Crystal, Case, Theory, Remark, 1σ of the O 1s CLS (N = 15 sites) [eV]
am-InGaZnO4, hydroxyl's O at an O vacancy holding two H (charge +2), HSE06 ΔSCF on r2SCAN geometries, a learned potential made the glass; some sites aren't minima in HSE06; some sites include a lasting rearrangement of the glass, 0.48